Calculated properties

r²SCAN predicts that La₂MnPt₃Si₄ (lanthanum manganese platinum silicide) (space group P-4m2, no. 115) has a Pt 5d electron count per atom (filled states) of 8.9, a centre of gravity of the occupied Pt 5d states with respect to the Fermi energy of -4.30 eV, a Si 3p electron count per atom (filled states) of 2.9 and a centre of gravity of the occupied Si 3p states with respect to the Fermi energy of -3.62 eV.

r²SCAN gives the Sc-Rh-Pt compound Sc₂RhPt (space group Fm-3m, no. 225) a Sc 3d electron count per atom (filled states) of 1.8, a centre of gravity of the occupied Sc 3d states with respect to the Fermi energy of -2.96 eV, a Rh 4d electron count per atom (filled states) of 8.5, a centre of gravity of the occupied Rh 4d states with respect to the Fermi energy of -2.73 eV, a Pt 5d electron count per atom (filled states) of 9.0 and a centre of gravity of the occupied Pt 5d states with respect to the Fermi energy of -4.13 eV.